First-principles data

Task: estimate the r²SCAN+DMFT at 600 K with a fixed double counting, paramagnetic result for hexagonal MgVMo3N6 (space group P-6c2, hexagonal) (double counting: fixed, bands: r2scan, kelvin: 600).
Answer: theoretical paramagnetic-phase band gap from dynamical mean-field theory 0.0 eV, largest long-time local moment (z component, paramagnetic DMFT) 0.94 μB and max. local √⟨m_z²⟩ (DMFT) 1.77 μB